HSE06 on r2SCAN geometries run on amorphous In-Ga-Zn oxide (In:Ga:Zn = 1:2:1), O atom (bonded to 1 In, 1 Ga and 2 Zn; 3.82 Å from the defect) at interstitial H (charge +1; as a hydroxyl; nearest metals Zn at 2.2 Å, Zn at 2.6 Å, Ga at 2.7 Å, Ga at 2.8 Å and In at 2.9 Å) (remark: such values missed their lab check; a learned potential made the glass) finished: ¹⁷O QCC (C_Q) = 1.37 MHz
rev-vdW-DF2 on r2SCAN+rVV10 geometries run on borophosphosilicate glass with a 3:2:14 molar ratio of boron to phosphorus to silicon (model composition Si28B6P4O75), reaction Si-O + H2S → Si-SH + H-O of one molecule with one Si-O bond, one typical bond, r = 1.62 Å, θ(Si–O–Si) = 136°, nearest neighbors of attacked Si: 4 O, of leaving O: 2 Si (remark: barely checked against measurements; the glass is a bond-switching model; probably about 0.2 eV too low, to judge by coupled cluster on molecules) finished: saddle-point energy (isolated molecule + pristine glass taken as zero) = 2.17 eV, transition-state energy above the molecule's lowest state beside the bond = 1.46 eV
DFT (r2SCAN) run on amorphous InGaZnO4 cooled from the melt at 270 K/ps, O atom (bonded to 2 Ga and 1 Zn; 3.15 Å from the defect) at an O vacancy with one H 3.5 Å away (charge -1; as H on metal; the missing O was bonded to 1 In and 3 Zn; the metals nearest to the vacant site are In at 1.6 Å, In at 1.8 Å, Zn at 2.0 Å, Zn at 3.6 Å and In at 3.9 Å) (remark: such values missed their lab check; a learned potential made the glass; metals trap two of the electrons, and in HSE06 such forms are almost never as stable as charge +1; includes a lasting rearrangement of the glass) finished: ¹⁷O QCC (C_Q) = 5.60 MHz, EFG tensor asymmetry = 0.63
r2SCAN with HSE06 band edges run on ZrSiO4 (zirconium silicate) [#141], point defect Er_Si (remark: the carriers may be the host's own; a charge may not be stable; the host's gap may be too narrow; the carriers probably lie mostly on the host's atoms; this method missed its lab check; 4f levels left out) finished: charge-state transition level (3+/2+) referenced to the VBM = 0.40 eV, charge-state transition level (3+/2+) under the CBM = 6.05 eV
rev-vdW-DF2 run on gaseous Cu(hfac)2(C5H6N2) (C5H6N2 has SMILES Cc1ccncn1), from the I41/a crystal, 8 f.u. per primitive cell finished: dipole moment magnitude = 7.66 D, ⟨Cu–O⟩ = 2.017 angstrom, ⟨Cu–N⟩ = 1.998 angstrom
r2SCAN ΔSCF on r2SCAN+rVV10 geometries run on β-Si3N4(0001) with 6.0 NH2 and 6.0 NH per nm², C atom (in C4H10O2Sb; bonded to 3 H and C; one of 2 alike) of the adsorbed product of the step N-H* + Sb(OEt)3 → N-Sb(OEt)2* + EtOH, coverage 0.67 per nm² (remark: not checked against measurements; the product may have lower forms) finished: initial-state part of the C 1s shift (relative to C bonded to 3 H and C in gaseous Sb(OEt)3) = -0.38 eV
r2SCAN+rVV10 on rev-vdW-DF2 geometries run on clean MgO(100), ordered monolayer of the thiol C4H10S (R-SH → RS* + H*, R = butyl, H* on a surface anion), areal density 3.25 nm⁻², 2-molecule supercell (remark: not checked against measurements; protons moved, so the layer isn't quite the equation's product) finished: average reaction energy per adsorbate (uncoated surface and gas as reference, negative = favourable) = -0.91 eV
r2SCAN on r2SCAN+rVV10 geometries run on isolated slab with 6 metal-atom layers built from bulk non-polar Pbcn ZrO2 in the (100) orientation, orientation given for a 5.0 × 5.6 × 5.2 Å bulk cell, each surface carrying 1 adsorbed HF per 29 Å² (remark: not checked against measurements; the Pbcn crystal isn't quite a minimum) finished: surface energy γ (mean of both faces, relative to the crystal and free HF at 0 K) = 0.53 J/m2, total energy referenced to the bulk monoclinic (P21/c) crystal and isolated HF molecules at T = 0 K = 285.0 meV per cation
r2SCAN+rVV10 run on a 5-atom Ti cluster on bare GaN(10-10), lowest form found, unreacted with the surface (remark: this method missed its lab check; the intact adatom is only metastable; rests on an intact structure that is metastable against reacting with the surface; the program warned about an electronic state) finished: energy cost of splitting off one atom as an isolated adatom = -0.20 eV
r2SCAN+rVV10 run on amorphous-phase Si2N2O, reaction Si-O + H2S → Si-SH + H-O of one molecule with one Si-O bond, post-reaction configuration for one bond chosen for a low-lying saddle point, originally 1.63 Å long, with target Si attached to 3 O and 1 N and departing O to 2 Si at 122° relative to the bond (remark: a learned potential made the glass; the attacked bond doesn't fully break) finished: Si–O distance for the scissile bond (attacked to departing atom) = 1.96 angstrom, separation between the Si under attack and the incoming molecule's S = 2.15 angstrom, separation of the migrating hydrogen from the molecule-derived sulfur = 2.55 angstrom, O···H distance (leaving atom to transferred atom) = 0.99 angstrom
HSE06 on r2SCAN geometries run on an extra Ir atom in amorphous Zn2SiO4, charge -1, Fermi level at mid-gap, mean over cells' lowest sites (remark: not checked against measurements; a learned potential made the glass) finished: solution energy relative to a free Ir atom = -1.87 eV
RPBE//r2SCAN+rVV10 run on (10-10) surface of fluorinated wurtzite-type ZnO, 11.9 F atoms/nm², ligand transfer F* + B(OCH3)3 → OCH3* + BF(OCH3)2, which hands OCH3 to a top Zn atom (originally bonded to 4 F and 1 O), simulation cell with a 1.34 nm² cross-section parallel to the surface (remark: r2SCAN+rVV10 missed its lab check on barriers; a higher saddle may lie on the way; a lower path may exist; the surface is metastable, as it has a lower form) finished: intrinsic activation energy (relative to the adsorbed reactant) = 0.75 eV, maximum energy climb along the path through desorption, from any state to a later one = 1.38 eV
optB88-vdW on rev-vdW-DF2 geometries run on clean ZrN(100), ordered monolayer of the carboxylic acid C9H18O2 (R-COOH → RCOO* + ½ H2, R = octyl), areal density 3.18 nm⁻², 1-molecule supercell (remark: this kind of calculation missed its lab check; such changes were mostly too negative; noisy by about 0.05 eV) finished: work function shift ΔΦ on coating = 0.13 eV
r2SCAN+rVV10 run on Si(100)-(2×1), with one Cl on each dimer atom, etch step (*Si)SiCl3 + HCl(g) → *SiH + SiCl4(g) (HCl breaking the last Si-Si back bond; once the site has reacted with 2 HCl), 1.18 nm² cell (remark: includes the strain of a crowded layer; other bonds change too; the highest saddle is another bond's) finished: ΔE_ZPE for the barrier measured from the adsorbed state = -0.06 eV, ZPE correction to ETS (referenced to separated reactants) = -0.04 eV
r2SCAN+rVV10 run on isolated (0001)-oriented La2O3 film with 4 cation layers, taken from the hexagonal P-3m1 structure, 3 NH3 adsorbed per side per 53 Å², (2×2) surface unit cell, indices of the 3.9 × 3.9 × 6.1 Å bulk cell (remark: not checked against measurements; the lowest empty level may be a vacuum state; sensitive to the arrangement of H; the k-mesh can miss a band edge) finished: electron affinity referenced to the mean vacuum level of the two surfaces = 0.52 eV, calculated band gap (counting any surface states) = 3.48 eV
DD-PBE0 on HSE06 geometries run on wurtzite aluminum nitride, Zr_Al–Ge_Al, charge -1, spin 1/2, about Cs symmetry, nucleus: Al with 4 N at 1.88 to 1.90 Å, 5.3 Å from the atom with the most spin, mean of 2 alike finished: quadrupole coupling constant CQ(²⁷Al) = 1.58 MHz, local spin population from Voronoi analysis = 0.003 electrons
ωB97M-V/SMD//B3LYP-D4 with no outer waters run on aqueous conversion of [Pb(C2H3N3)2(H2O)3]²⁺ (roughly square pyramidal, singlet, ligand bound by 2 ring N, protonated at ring N ×2) to [Pb(C2H3N3)2(H2O)2]²⁺ (seesaw, singlet, ligand bound by 2 ring N, protonated at ring N ×2), balanced by liquid water; ligand, in any protonation state: 1,2,4-triazole (remark: not checked against measurements) finished: ΔG° at 25 °C = -3.0 kJ mol⁻¹
r2SCAN+rVV10 run on isolated SnO2(110) slab of 4 cation planes built from the α-PbO2-like Pbcn phase, orientation given for a 4.7 × 5.7 × 5.2 Å bulk cell, each surface carrying 2 adsorbed HF per 39 Å² (remark: not checked against measurements) finished: interlayer spacing between cation layers 1 and 2 (numbered from the surface, averaged over both faces) = 3.640 angstrom, interlayer spacing between cation layers 2 and 3 (numbered from the surface, averaged over both faces) = 3.642 angstrom
HSE06 on r2SCAN geometries run on non-crystalline In–Ga–Zn oxide with [In]:[Ga]:[Zn] = 1:1:2, O atom (bonded to 3 In and 1 Zn; 3.52 Å from the defect) at an O vacancy holding two H (charge +2; as one H on metal and a hydroxyl; the missing O was bonded to 1 In, 1 Ga and 2 Zn; nearest metals Zn at 2.0 Å, Zn at 2.0 Å, In at 2.2 Å, Ga at 2.4 Å and Zn at 3.4 Å) (remark: such values missed their lab check; a learned potential made the glass) finished: ¹⁷O QCC (C_Q) = -1.86 MHz
DD-RSH-CAM run on inverse spinel zinc orthostannate [#91], point defect As_i (remark: a lower state may be missing; the host's gap may be too wide; this method missed its lab check) finished: charge-state transition level (3+/+) referenced to the VBM = 4.00 eV, charge-state transition level (3+/+) under the CBM = 0.78 eV
r2SCAN+rVV10 run on OH on Cl-functionalized α-cristobalite SiO2(101) (4.9 Cl per nm²), intact molecule, surface coverage 0.61 nm^-2 (remark: not checked against measurements; at best metastable, as a reacted form is lower in r2SCAN+rVV10) finished: adsorbate binding energy Eb (more negative = stronger binding) = -0.44 eV
r2SCAN on HSE06 geometries run on HfSiO4 (hafnium silicate) [#141], P_Si–La_Hf, charge -1, spin 1/2, about C1 symmetry, nucleus: O with 1 P at 1.67 Å and 2 Hf at 2.07 to 2.21 Å, 1.67 Å from the atom with the most spin (remark: this charge is never the stable one) finished: ¹⁷O quadrupole coupling constant = -3.94 MHz, local spin population from Voronoi analysis = 0.160 electrons
r2SCAN+rVV10 run on a single Zn adatom at a close-packed step of Ag(100) finished: step attachment energy at the ascending step edge, relative to the terrace (negative if bound to the step) = -0.271 eV
RPBE//rev-vdW-DF2 run on the reaction H2* → 2 H* on Al-terminated RuAl(100) precovered with 22.3 O per nm², 1.07 nm² cell (remark: not checked against measurements; the surface itself rearranges; may include a further rebuilding of the surface) finished: reaction energy with each species adsorbed separately = 0.35 eV